{"compound": "TiSi2C3", "space_group": "Cm", "system": "neutral C vacancy (site 2 of 6), periodic cell with 48 atoms", "method": "evGW0@r²SCAN", "computed largest E_g near the Fermi energy [eV]": 0.673, "computed ε(lowest unoccupied) − ε(highest occupied) [eV]": 0.673}